Calculations on a C atom occupying a N lattice site (CN) (site 1 of 3) in monoclinic HfZrNbN3 (#5) (1/15 substitution) with DFT-PBE yield an average DOS within approximately ±0.4 eV of the Fermi level of 0.359 states/eV per atom.

With PBE+D3(BJ), we obtain for a 2D sheet of 1T-SnSSe (4 layers thick) (remark: doubtful) a valence band maximum below the vacuum level of 5.50 eV.

Calculations on orthorhombic IrPtSi2 (#31) with DFT-PBEsol yield an average DOS within approximately ±0.4 eV of the Fermi level of 0.148 states/eV per atom.

Calculations on a 2D sheet of rhombohedral BiSbSe2Te (#160) (3 layers thick) with PBE+D3(BJ) yield an EA of 4.76 eV.